Calculated properties

crystal & system & theory & remark & result \\
\hline
the gas-phase dissociative electron attachment e⁻ + OsH → Os⁻ + H & - & CCSD(T)//ωB97X-D3(BJ) & not checked against measurements & thermochemical threshold energy at 0 K 1.58 eV \\
clean (110) surface of RuAl & surface Ru atom (bonded to 6 Al and 4 Ru, and to C of the adsorbate; 0.1 Å above the adsorbate-free surface's top heavy atom; one of 2 alike) beside reacted ZnMe2 (split into CH3Zn (on Ru) and CH3 (on Al and Ru)), θ = 1.00 nm⁻² & PBEsol ΔSCF on r2SCAN+rVV10 geometries & its lab check passed, but had no case like this; its calibration, in a metal, may not carry over; other products may be lower & core-level Ru 3d5/2 binding energy (from the Fermi level, calibrated to one measured line) 278.78 eV \\